Computed values

Calculations on a neutral arsenic-on-gallium antisite (AsGa) (site 5 of 5) in Ga₅AlN₅As (space group Cm) (cell size N_atoms = 36) with HSE06 yield a D(E) averaged from about 0.4 eV below to about 0.4 eV above EF of 0.022 states/eV per atom.
Calculations on KBaSb (space group F4̄3m) with LDA yield a mean electronic dielectric constant ε∞ of 6.317, a n∞ (orientational average) of 2.513 and a ne − no of 0.000.
With r2SCAN, we obtain for a neutral Ta vacancy in TaNb2Ir (space group P42/mmc) (32-atom cell, from the pure elements) an E_f of 3.39 eV.
Calculations on SbSe (space group Cm) with r²SCAN+D3(BJ) yield a D(E) averaged from about 0.4 eV below to about 0.4 eV above EF of 0.132 states/eV per atom.
With PBEsol, we obtain for the (110) surface of V2CoPd (space group P4/mmm) (7.4 Å film) a theoretical electronic band gap of 0.00 eV.
Calculations on the neutral rhodium vacancy (VRh) (8-fold site) in RuRh₂NiAl₄ (space group P4mm) (32-atom supercell, elemental reference states) with r²SCAN+SOC yield an E_f of 2.63 eV.
Calculations on a carbon-on-phosphorus substitution (CP) (4-fold site) in Y₂Ir₄CuP₃ (space group P4̄m2) (site fraction 1/12) with HSE12s yield a D(E) averaged from about 0.4 eV below to about 0.4 eV above EF of 0.213 states/eV per atom.
Calculations on Ba₃Pd₂Cu₂(010) (space group C2/m) (6.6 Å thick film) with PBEsol yield a surface energy γ of 0.78 J/m².
Calculations on YFeB(100) (space group P4/nmm) (7.0 Å thick film) with PBEsol yield a surface energy γ of 2.13 J/m².
With PBEsol, we obtain for ZrAgAl(100) (space group I4mm) (10.6 Å thick film) a D(E) averaged from about 0.2 eV below to about 0.2 eV above EF of 0.772 states/eV per atom.
With r2SCAN, we obtain for Sc₂V₂As₃PO₁₆ (space group Cm) a D_calc of 4.077 g/cc, a mean nearest-neighbor separation of 1.708 Å, a lattice parameter a of 15.23 Å, a unit-cell parameter b of 5.460 Å, a c of 8.079 Å and a conventional unit-cell parameter β of 121.5 °.
Calculations on Zr₂PtSi₂ (space group P4/mbm) with r²SCAN+SOC yield a D(E) averaged from about 0.4 eV below to about 0.4 eV above EF of 0.406 states/eV per atom.
Calculations on CsSr2BiO5 (space group Immm) with evGW0@r²SCAN yield a median energy of optical transitions of 10.13 eV.
With AM05, we obtain for Cs₂K₂OsO₄(010) (space group C2/m) (6.4 Å thick film) a largest local magnetic moment (spin contribution) of 1.161 μ_B.
Calculations on RhRu₃Ni₂ (space group Pm) with HSEsol (remark: doubtful: a missing or small moment may come from starting with too little spin, or none) yield a D(E) averaged from about 0.4 eV below to about 0.4 eV above EF of 0.822 states/eV per atom.
Calculations on ScNb₂B₄(010) (space group Immm) (6.7 Å thick film) with HSE06 (remark: doubtful: it includes the strain energy of another functional's geometry) yield a surface energy γ of 4.08 J/m².
With HSEsol, we obtain for Cs₂BiF₆(111) (space group Fm3̄m) (16.1 Å thick film) (remark: doubtful: it includes the strain energy of another functional's geometry) a surface energy γ of 0.04 J/m².
With r²SCAN+SOC, we obtain for the (100) surface of ZrNi2Al5 (space group I4/mmm) (10.0 Å film) a vacuum work function of 4.42 eV.
With r²SCAN+rVV10, we obtain for Sc₄PtNi₂Au(112̄0) (space group R3̄m) (11.4 Å thick film) (remark: doubtful: it includes the strain energy of another functional's geometry) a surface energy γ of 1.54 J/m².
Calculations on a gallium-on-aluminum substitution (GaAl) (site 3 of 4) in Ti₅Mo₃Al₄N₄ (space group P3m1) (25% Ga doping) with r2SCAN yield a D(E) averaged from about 0.4 eV below to about 0.4 eV above EF of 0.521 states/eV per atom.
Calculations on IrRhP₄ (space group Pc) with SevenNet-l3i5 (machine-learned potential) yield a bulk modulus of 170 GPa.
With HSE06, we obtain for Cu4Zn2SiGeS4Te4 (space group Amm2) (remark: doubtful: it includes the strain energy of another functional's geometry) a formation energy from the elements of -0.40 eV/atom.
With r²SCAN+rVV10, we obtain for ZrRuFeSn(110) (space group F4̄3m) (8.9 Å thick film) a D(E) averaged from about 0.2 eV below to about 0.2 eV above EF of 0.621 states/eV per atom, a spin polarisation near the Fermi level of -2.27 % and a largest local magnetic moment (spin contribution) of 2.724 μ_B.
With PBEsol, we obtain for a neutral iron-on-gallium antisite (FeGa) in Fe₂NiGa inverse Heusler alloy (cell size N_atoms = 32) an average outward movement of the atoms coordinating the defect site of -0.033 Å and a largest displacement of a host atom of 0.069 Å.